First-principles data

r2SCAN+U+rVV10 gives K2CaMnI6 (R-3) a Mn–I nearest-neighbor distance of 2.92 angstrom, a Ca–I nearest-neighbor distance of 3.11 angstrom and a K–I nearest-neighbor distance of 3.45 angstrom.

DFT (r2SCAN) gives Mg3Ag4Al2 (C2/m) an Ag–Al nearest-neighbor distance of 2.60 angstrom, a Mg–Ag nearest-neighbor distance of 2.93 angstrom and a minimum Mg–Mg interatomic distance of 2.93 angstrom.

DFT (r2SCAN) gives Fe2Rh5Pd (I4/mmm) a Fe–Rh nearest-neighbor distance of 2.68 angstrom, a Rh–Pd nearest-neighbor distance of 2.68 angstrom and a minimum Rh–Rh interatomic distance of 2.68 angstrom.

DFT (r2SCAN) gives Gd2Au2Sn (P4/mbm) a minimum Au–Au interatomic distance of 2.83 angstrom, a Gd–Au nearest-neighbor distance of 2.96 angstrom and an Au–Sn nearest-neighbor distance of 3.12 angstrom.

DFT (r2SCAN) predicts that Rb2BaP4O12 (I-4) has a P–O nearest-neighbor distance of 1.48 angstrom, a Ba–O nearest-neighbor distance of 2.67 angstrom and a Rb–O nearest-neighbor distance of 2.94 angstrom.

DFT (r2SCAN) gives FeB2 (P63/mmc) a minimum B–B interatomic distance of 1.78 angstrom and a Fe–B nearest-neighbor distance of 2.05 angstrom.

DFT (r2SCAN) gives Ce5PaN6 (C2/m) a Pa–N nearest-neighbor distance of 2.38 angstrom and a Ce–N nearest-neighbor distance of 2.54 angstrom.

DFT (r2SCAN) predicts that Sc3Co5B2 (P4/mbm) has a Co–B nearest-neighbor distance of 2.05 angstrom, a Sc–B nearest-neighbor distance of 2.60 angstrom and a Sc–Co nearest-neighbor distance of 2.62 angstrom.

r2SCAN+U gives CoRhNbO6 (P4_2nm) a Co–O nearest-neighbor distance of 1.87 angstrom, a Nb–O nearest-neighbor distance of 1.93 angstrom and a Rh–O nearest-neighbor distance of 1.97 angstrom.

DFT (r2SCAN) predicts that Ca2LaPaO6 (R3) has a Pa–O nearest-neighbor distance of 2.19 angstrom, a Ca–O nearest-neighbor distance of 2.31 angstrom and a La–O nearest-neighbor distance of 2.37 angstrom.

DFT (r2SCAN) gives LaCuGa (P-6m2) a Cu–Ga nearest-neighbor distance of 2.58 angstrom, a La–Ga nearest-neighbor distance of 3.17 angstrom and a La–Cu nearest-neighbor distance of 3.20 angstrom.

r2SCAN+rVV10 gives Pb2In3SbS8 (R3m) a Sb–S nearest-neighbor distance of 2.46 angstrom, an In–S nearest-neighbor distance of 2.54 angstrom and a Pb–S nearest-neighbor distance of 2.69 angstrom.

DFT (r2SCAN) gives UON (Pnma) a U–N nearest-neighbor distance of 2.23 angstrom and a U–O nearest-neighbor distance of 2.28 angstrom.

r2SCAN+U predicts that CoFeF6 (P-1) has a Co–F nearest-neighbor distance of 1.90 angstrom and a Fe–F nearest-neighbor distance of 1.92 angstrom.

DFT (r2SCAN) predicts that BaSrCaWO6 (F-43m) has a W–O nearest-neighbor distance of 1.92 angstrom, a Ca–O nearest-neighbor distance of 2.25 angstrom, a Ba–O nearest-neighbor distance of 2.95 angstrom and a Sr–O nearest-neighbor distance of 2.95 angstrom.

DFT (r2SCAN) gives CaIrIn2 (Pnma) an Ir–In nearest-neighbor distance of 2.72 angstrom and a Ca–Ir nearest-neighbor distance of 2.95 angstrom.